1. reaction CoCp(CO)2* → CoCp(CO)* + CO* on Co/Si-terminated CoSi(100) precovered with 20.5 Co per nm², surface cell area 1.56 nm²: RPBE//rev-vdW-DF2 (remark: may include the slab's own magnetism; no saddle was found on the path) energy of the proposed path's top relative to the gas-phase reactant -0.69 eV
2. H transfer to the surface (Si2H6* → SiH3SiH2* + H*) on the Si-terminated TaSi2(10-12) slab with a preadsorbed Cl layer of 9.2 atoms nm⁻², surface cell area 1.53 nm²: r2SCAN+rVV10//rev-vdW-DF2 (remark: the same calculation in rev-vdW-DF2 missed its lab check on clean surfaces' barriers; the layer has a lower arrangement that the search missed; the surface itself rearranges; counts from the reactant's rearranged layer; the top may be too high, as its layer is in a higher form than the reactant's; may include a further rebuilding of the surface; the layer is metastable; no saddle was found on the path) energy of the proposed path's top relative to the gas-phase reactant 1.30 eV